r²SCAN predicts that PdPtZn6 [Fmmm] has an unscreened intraband plasma energy of 7.46 eV, a lowest of the three principal unscreened plasma energies of 6.55 eV, a lowest-energy plasmon of 13.46 eV, a Q_LSP (−ε′/ε″) at 633 nm of 1.2, a total solar absorptance of an opaque surface of 24 % and a T_vis of a 10 nm film of 27 %. r²SCAN+rVV10 gives La₂InBi₄ [P4̄m2] a mean imaginary part of the interband dielectric function from 800 to 2500 nm of 17. r²SCAN+rVV10 predicts that tantalum(IV) sulfide [R3̄m] has an average Bader volume per Ta atom of 12.1 Å^3 and an average Bader volume per S atom of 23.8 Å^3. r²SCAN predicts that Sc₆SbP₂Se₃ [C2/m] has a bulk elastic modulus of 85 GPa. r²SCAN predicts that LiBS2O8 [Pc] has a ΔEf of -1.77 eV/atom. r²SCAN predicts that La₃RuPt₂Sn₃ [P6̄2m] has a plasma frequency of 2.96 eV, an rms band velocity at the Fermi level of 3.61 ×10⁵ m/s, a product of electrical resistivity ρ and carrier mean free path λ of 22.2 ×10⁻¹⁶ Ω m², a minimum plasma frequency of 2.88 eV, a largest principal value of ωp of 3.13 eV and a ρ × λ (best axis) of 19.5 ×10⁻¹⁶ Ω m². r²SCAN gives ZrIrAs [Imm2] a volume-normalised absorption cross-section of a small spherical particle in water over 400–700 nm of 10 μm²/μm³ and a volume-normalised absorption cross-section of a small spherical particle in water over 700–1350 nm of 5.2 μm²/μm³. r²SCAN+rVV10 shifted to the HSE06 gap gives TlScTe₂ [P6₃/mmc] a refractive index for 589 nm light polarised normal to the c axis of 4.22 and a n (E ∥ c, λ = 589 nm) of 3.86. r²SCAN gives ZrTa₂C₂ [Immm] a real part of the dielectric constant at a wavelength of 633 nm of 5.9 and an imaginary part of the dielectric function at 633 nm of 16. r²SCAN+rVV10 shifted to the HSE06 gap predicts that C4H5ClN2O4 [P21/c] has a direct absorption onset at α = 1 μm⁻¹ of 4.76 eV, a calculated energy difference ΔE (absorption onset minus band gap) of 0.08 eV, a direct absorption onset at α = 10 μm⁻¹ of 4.91 eV, a direct contribution to the absorption coefficient at 589 nm of 0.00 per μm and a limiting efficiency of a 0.5-micrometre-thick solar cell based on the direct absorption spectrum of 0.0 %. In the lab, K2SnCl6 (cubic, Fm-3m) shows a refractive index of 1.657 (at 589 nm). r²SCAN+rVV10 shifted to the HSE06 gap gives tetragonal potassium hexachlorostannate(IV) [P4/mnc] a refractive index for 589 nm light polarised normal to the c axis of 1.77 and a n (E ∥ c, λ = 589 nm) of 1.76. r²SCAN gives Ca₃EuN₂I₂ [Pm] a VB effective density of states at 300 K of 1.9e+21 cm^-3, a VB1–VB2 splitting in the spin channel of the VBM of 0.01 eV and a splitting between the highest spin-up and highest spin-down valence states of 2.16 eV.